formula & system & theory & remark & ⁶⁷Zn NQCC (C_Q) [MHz] \\
\hline
amorphous Ga-Zn-O with Ga:Zn = 1:2 & Zn atom (bonded to 4 O; 2.20 Å from the defect) at an O vacancy (charge +2; the missing O was bonded to 4 Zn; nearest metals Zn at 2.2 Å, Zn at 2.6 Å, Zn at 2.8 Å, Ga at 3.1 Å and Zn at 3.3 Å) & LAK on r2SCAN geometries & such values missed their lab check; a learned potential made the glass; includes a lasting rearrangement of the glass & -21.4 \\
amorphous Ga-Zn-O with Ga:Zn = 1:1 & Zn atom (bonded to 4 O; 2.59 Å from the defect) at an O vacancy holding two H (charge +2; as one H on metal and a hydroxyl; the missing O was bonded to 2 Ga and 1 Zn; nearest metals Ga at 1.8 Å, Zn at 2.2 Å, Ga at 2.9 Å, Zn at 3.1 Å and Ga at 3.2 Å) & HSE06 on r2SCAN geometries & such values missed their lab check; a learned potential made the glass & -18.6 \\